DFT results

Calculations on a free pair of neutral zirconium and tellurium atoms (lowest electronic state found, relative to the separate atoms) with scalar-relativistic PBE0 (remark: not checked against measurements) yield an energy relative to the separated atoms at R = 2.4 Å of -4.101 eV.
Calculations on a free pair of neutral bromine and xenon atoms (lowest electronic state found, relative to the separate atoms) with scalar-relativistic r2SCAN (remark: not checked against measurements) yield an energy relative to the separated atoms at R = 0.7 Å of 946.0 eV, an energy relative to the separated atoms at R = 0.8 Å of 577.6 eV, an energy relative to the separated atoms at R = 0.9 Å of 365.0 eV, an energy relative to the separated atoms at R = 1 Å of 241.0 eV, an energy relative to the separated atoms at R = 1.1 Å of 164.4 eV and an energy relative to the separated atoms at R = 1.2 Å of 114.2 eV.
Calculations on a free pair of neutral sulfur and niobium atoms (lowest electronic state found, relative to the separate atoms) with scalar-relativistic ωB97M-V (remark: not checked against measurements) yield an energy relative to the separated atoms at R = 1.1 Å of 71.33 eV, an energy relative to the separated atoms at R = 1.2 Å of 45.11 eV, an energy relative to the separated atoms at R = 1.3 Å of 27.58 eV, an energy relative to the separated atoms at R = 1.4 Å of 15.89 eV, an energy relative to the separated atoms at R = 1.5 Å of 8.009 eV and an energy relative to the separated atoms at R = 1.6 Å of 2.704 eV.
Calculations on a free pair of neutral argon and palladium atoms (lowest electronic state found, relative to the separate atoms) with scalar-relativistic r2SCAN (remark: not checked against measurements) yield an energy relative to the separated atoms at R = 0.6 Å of 860.9 eV, an energy relative to the separated atoms at R = 0.7 Å of 517.6 eV, an energy relative to the separated atoms at R = 0.8 Å of 305.1 eV, an energy relative to the separated atoms at R = 0.9 Å of 183.1 eV, an energy relative to the separated atoms at R = 1 Å of 113.4 eV and an energy relative to the separated atoms at R = 1.1 Å of 72.22 eV.
With scalar-relativistic PBE0, we obtain for an isolated pair of neutral Cd and Hf atoms (lowest electronic state found, relative to the separate atoms) (remark: not checked against measurements; lacks spin-orbit coupling, which matters here) an energy relative to the separated atoms at R = 1.8 Å of 10.24 eV, an energy relative to the separated atoms at R = 2 Å of 4.895 eV, an energy relative to the separated atoms at R = 2.2 Å of 2.088 eV, an energy relative to the separated atoms at R = 2.4 Å of 0.699 eV, an energy relative to the separated atoms at R = 2.6 Å of 0.056 eV and an energy relative to the separated atoms at R = 2.8 Å of -0.204 eV.
With scalar-relativistic CCSD(T), we obtain for a free pair of neutral potassium and thallium atoms (lowest electronic state found, relative to the separate atoms) (remark: not checked against measurements) an energy relative to the separated atoms at R = 0.4 Å of 4135.6 eV, an energy relative to the separated atoms at R = 0.45 Å of 2936.7 eV, an energy relative to the separated atoms at R = 0.5 Å of 2143.2 eV, an energy relative to the separated atoms at R = 0.6 Å of 1222.5 eV, an energy relative to the separated atoms at R = 0.7 Å of 721.4 eV and an energy relative to the separated atoms at R = 0.8 Å of 436.8 eV.
Calculations on an isolated pair of neutral Cr and La atoms (lowest electronic state found, relative to the separate atoms) with scalar-relativistic Hartree-Fock (remark: not checked against measurements) yield an energy relative to the separated atoms at R = 2.2 Å of 2.374 eV.
Calculations on a free pair of neutral nitrogen and chlorine atoms (lowest electronic state found, relative to the separate atoms) with scalar-relativistic MP2 (remark: not checked against measurements) yield an energy relative to the separated atoms at R = 0.1 Å of 8947.7 eV, an energy relative to the separated atoms at R = 0.125 Å of 6292.2 eV, an energy relative to the separated atoms at R = 0.15 Å of 4660.6 eV, an energy relative to the separated atoms at R = 0.2 Å of 2804.3 eV, an energy relative to the separated atoms at R = 0.25 Å of 1793.4 eV and an energy relative to the separated atoms at R = 0.3 Å of 1191.3 eV.
With scalar-relativistic ωB97M-V, we obtain for a free pair of neutral potassium and krypton atoms (lowest electronic state found, relative to the separate atoms) (remark: not checked against measurements) an energy relative to the separated atoms at R = 3.25 Å of 0.118 eV and an energy relative to the separated atoms at R = 3.5 Å of 0.071 eV.
With scalar-relativistic CCSD(T), we obtain for a free pair of neutral hydrogen and neon atoms (lowest electronic state found, relative to the separate atoms) (remark: not checked against measurements) an energy relative to the separated atoms at R = 0.6 Å of 13.99 eV, an energy relative to the separated atoms at R = 0.7 Å of 8.795 eV, an energy relative to the separated atoms at R = 0.8 Å of 6.194 eV, an energy relative to the separated atoms at R = 0.9 Å of 4.664 eV, an energy relative to the separated atoms at R = 1 Å of 3.570 eV and an energy relative to the separated atoms at R = 1.1 Å of 2.714 eV.
With scalar-relativistic LDA, we obtain for an isolated pair of neutral Cu and Sr atoms (lowest electronic state found, relative to the separate atoms) (remark: not checked against measurements) an energy relative to the separated atoms at R = 2 Å of -0.199 eV, an energy relative to the separated atoms at R = 2.2 Å of -1.265 eV and an energy relative to the separated atoms at R = 2.4 Å of -1.764 eV.
With scalar-relativistic Hartree-Fock, we obtain for a free pair of neutral boron and arsenic atoms (lowest electronic state found, relative to the separate atoms) (remark: not checked against measurements) an energy relative to the separated atoms at R = 0.1 Å of 11473.3 eV, an energy relative to the separated atoms at R = 0.125 Å of 7945.8 eV, an energy relative to the separated atoms at R = 0.15 Å of 5737.4 eV, an energy relative to the separated atoms at R = 0.2 Å of 3259.9 eV, an energy relative to the separated atoms at R = 0.25 Å of 2035.0 eV and an energy relative to the separated atoms at R = 0.3 Å of 1372.5 eV.